Computed values

| Compound | System | Method | Remark | Result | experiment |
|---|---|---|---|---|---|
| crystalline copper gate electrode on alumina, with 2 interfacial O atoms per nm² | - | r2SCAN | a learned potential made the glass; this method failed its lab check | eWF 5.017 eV | - |
| nickel monosilicide (011) (Pnma)/zinc monoantimonide (001) (Pbca) interface | - | r²SCAN+rVV10 | - | closest atomic contact across the interface 2.41 Å; interface dipole (ID) 0.39 eV | - |
| F-43m GaSb(110) on I-42d CdGeAs2(101) | - | r²SCAN+rVV10 with HSE06 band edges | - | valence band step from CdGeAs2 to GaSb 0.39 eV; conduction band step from CdGeAs2 to GaSb 0.55 eV | - |
| largely disordered Tc3Ba gate electrode on zirconia, with 7 interfacial O atoms per nm² | - | r2SCAN | a learned potential made the glass; this method failed its lab check | eWF 3.588 eV | - |
| (001)-oriented IrSi contact on (111)-oriented silicon, with arsenic substituted for silicon at the interface | 1.3×10¹⁴/cm² | HSE06 | the contact is strongly strained; an idealized interface; the same calculation in r2SCAN failed its lab check | energy difference ΔE for Si-site substitution in bulk-like Si, measured from the main interface site 0.84 eV; E(Si site, 3rd atomic layer of Si) − E(main interface site) 0.44 eV; energy on the substitutional site in the first atomic layer of Si relative to the main interface site 0.00 eV; energy for Si-site substitution in the IrSi interior with respect to the main interfacial site 0.89 eV | - |
| yttrium diboride (10−11)/yttrium(0001) interface | - | r²SCAN+rVV10 | - | ideal work of separation 2.60 J/m^2; work of adhesion W_ad (at most 2γ_metal) 2.42 J/m^2; contact angle θ 0 deg; equilibrium interface separation d_eq 2.25 Å | - |
| P-6m2 WC(10-10) on P21/c HfO2(11-1) | - | r²SCAN+rVV10 | - | closest atomic contact across the interface 1.40 Å; interface dipole (ID) 0.16 eV | - |
| titanium disilicide (010) (Cmcm)/scandium borate (10-14) (R-3c) interface | - | r²SCAN+rVV10 | - | closest atomic contact across the interface 2.00 Å; interface dipole (ID) 0.84 eV | - |
| bismuth oxychloride (001)/platinum(111) interface | - | r²SCAN+rVV10 | - | equilibrium interface separation d_eq 2.94 Å | - |
| lanthanum(0001) (P6_3/mmc)/PdCoO2(0001) (R-3m) interface | - | r²SCAN+rVV10 | - | ideal work of separation 5.48 J/m^2; closest atomic contact across the interface 2.25 Å; ΔΦ (La relative to PdCoO2) -4.51 eV | - |
| pentatungsten trisilicide (101) (I4/mcm)/tantalum monoboride (010) (Cmcm) interface | - | r²SCAN+rVV10 | - | ideal work of separation 6.40 J/m^2; closest atomic contact across the interface 2.33 Å; ΔΦ (W5Si3 relative to TaB) -0.08 eV | - |
| Sn-terminated zirconium tin carbide (0001)/nickel(001) interface | - | r²SCAN+rVV10 | - | equilibrium interface separation d_eq 2.03 Å | - |
| bilayer TaSe2 | - | r²SCAN+rVV10 | - | normal stiffness K_n 67.2 GPa/nm; interfacial shear stiffness 21.8 GPa/nm; z_min(upper-layer nuclei) − z_max(lower-layer nuclei) 3.098 Å | - |
| Al0.7Ge0.3O1.65/4H-SiC gate stack | - | r²SCAN with hybrid band edges | a learned potential made the glass; this method failed a lab check: barrier for electrons | conduction band discontinuity (Al0.7Ge0.3O1.65 relative to 4H-SiC) 0.762 eV | - |
| boron nitride (110) (F-43m)/strontium molybdate (112) (I4_1/a) heterostructure | - | r²SCAN+rVV10 with HSE06 band edges | - | valence band step from SrMoO4 to BN 1.85 eV; conduction band step from SrMoO4 to BN 2.46 eV | - |
| rubidium calcium fluoride (110) (Pm-3m)/copper gallium telluride (110) (I-42d) interface | - | r²SCAN+rVV10 | - | ideal work of separation 0.67 J/m^2; closest atomic contact across the interface 1.94 Å; interface dipole (ID) -0.23 eV | - |
| YGe3(010) (Cmcm)/bismuth triiodide (01-12) (R-3) interface | - | r²SCAN+rVV10 | this method failed a lab check: work of separation | ideal work of separation 1.47 J/m^2 | - |
| tantalum carbide (100) (Fm-3m)/indium(110) (I4/mmm) interface | - | r²SCAN+rVV10 | - | ideal work of separation 1.11 J/m^2; closest atomic contact across the interface 2.66 Å; ΔΦ (TaC relative to In) -0.42 eV | - |
| Mg2Er on 3C-SiC(001) | - | r2SCAN | - | interfacial energy per unit area (γ_int) 1.16 J/m^2 | - |
| LuMg(100) (Pm-3m)/Cu2HgSiS4(010) (Pmn2_1) interface | - | r²SCAN+rVV10 | - | closest atomic contact across the interface 2.44 Å; interface dipole (ID) -1.40 eV | - |
| alumina/Ge7Sn(001) gate stack | - | r²SCAN with dielectric-dependent hybrid r²SCAN band edges | a learned potential made the glass; this method failed its lab check | valence band discontinuity (barrier for holes) 4.09 eV; internal photoemission barrier 3.28 eV | - |
| AlGaAs2(100) (P-4m2) [zincblende (110)]/gallium arsenide (110) (F-43m) heterostructure | - | r²SCAN+rVV10 with HSE06 band edges | not checked against measurements | valence band step from GaAs to AlGaAs2 -0.28 eV; conduction band step from GaAs to AlGaAs2 0.16 eV | the interface of GaAs with Ga0.5Al0.5As: valence band offset 210 meV (GaAs's edge is the higher, deduced from modulation-doped p-channel heterojunction) |
| Y(0001) on Al-ended Ti2AlC(0001) (211 MAX structure) | - | r²SCAN+rVV10 | - | ideal work of separation 2.66 J/m^2; work of adhesion W_ad (at most 2γ_metal) 2.42 J/m^2; contact angle θ 0 deg; equilibrium interface separation d_eq 2.46 Å | - |
| InP/In0.8125Ga0.1875As0.375P0.625 on InP(110) | - | HSE06+SOC | - | conduction band step from InP to In0.8125Ga0.1875As0.375P0.625 -0.135 eV; valence band step from In0.8125Ga0.1875As0.375P0.625 to InP -0.202 eV; computed E_g(InP) 1.384 eV; computed E_g(In0.8125Ga0.1875As0.375P0.625) 1.047 eV | - |
| crystalline titanium nitride gate electrode on alumina, with 2 interfacial O atoms per nm² | - | r2SCAN | a learned potential made the glass | work function of the separated electrode 4.611 eV; unrelaxed W_sep 2.826 J/m^2 | - |
| barium tungstate (001)/indium(101) interface | - | r²SCAN+rVV10 | this method failed a lab check: a work of adhesion's change between two substrates | ideal work of separation 0.37 J/m^2; work of adhesion W_ad (at most 2γ_metal) 0.37 J/m^2; contact angle θ 107 deg | - |
| zirconium trisulfide (001) (P2_1/m)/silicon carbide (110) (F-43m) interface | - | r²SCAN+rVV10 | - | ideal work of separation 0.79 J/m^2; closest atomic contact across the interface 1.85 Å; interface dipole (ID) 0.03 eV | - |
| Si in place of Al or Ga at the interface of Al0.5Ga0.5As on GaAs(001) | 1.56×10¹⁴ per cm² | HSE06 | - | energy for Ga-site substitution in the GaAs interior with respect to the main interfacial site 0.00 eV; E(Ga site, 2nd GaAs atomic layer) − E(main interface site) 0.00 eV; site energy w.r.t. the main interface site (substituting for Al, 1st Al0.5Ga0.5As atomic layer) -0.01 eV; energy for Ga-site substitution in the Al0.5Ga0.5As interior with respect to the main interfacial site 0.00 eV | - |
| yttrium disilicide (101) (I4_1/amd) on top of RbHoS2(10-11) (R-3m) | - | r²SCAN+rVV10 with HSE06 band edges | this method failed a lab check: a barrier's change between two metals on one substrate; 4f levels left out | Schottky barrier to the conduction band 0.75 eV; Schottky barrier to the valence band 2.40 eV | - |
| Cr5B3(001) (I4/mcm)/bismuth(0001) (R-3m) interface | - | r²SCAN+rVV10 | - | ideal work of separation 2.45 J/m^2; closest atomic contact across the interface 2.65 Å; ΔΦ (Cr5B3 relative to Bi) 0.33 eV | - |
| Nb2CS2 contact to ML MoSSe (Se side down) | - | r²SCAN+rVV10 | - | unrelaxed work of adhesion 0.375 J/m^2; interfacial separation d_int 3.198 Å; work function Φ of the contact 5.783 eV; VL shift on addition of the two-dimensional layer 0.316 eV | - |
| germanium/AlAs0.4375P0.5Sb0.0625 heterostructure on Ge(110) | - | HSE06+SOC | - | valence band step from AlAs0.4375P0.5Sb0.0625 to Ge 1.258 eV; computed E_g(Ge) 0.716 eV; computed E_g(AlAs0.4375P0.5Sb0.0625) 1.853 eV | - |